First-principles data

1. CdZnSb4 (P212121): perturbation theory (r2SCAN) electronic permittivity, as AMSET was given it 12.7